1. a-Al₂O₃ with a surface OH coverage of 7.2 per nm², (diethylamino)trimethylsilane adsorbed, slab cell with a surface area of 1.11 nm²: rev-vdW-DF2//r²SCAN+rVV10 (remark: not checked against measurements; one patch of a glass that a learned potential made; the slab has a lower form) molecular E_ads, negative for exothermic adsorption -1.00 eV
2. freestanding (101)-oriented tetragonal HfO₂ (P42/nmc) thin film with a thickness of 6 cation layers, indexed on a 3.6 × 3.6 × 5.2 Å cell, bare, doped with 1 Al for Hf and 1 interstitial H per 45 Å² cell, dopants in the outermost cation layer: LDA on r²SCAN+rVV10 geometries (remark: the same calculation in r2SCAN+rVV10 missed its lab check; includes the doped film's leaving its phase; the doped film is only metastable with the dopants in the middle) segregation energy relative to the film center (negative = favorable) -1.764 eV per Al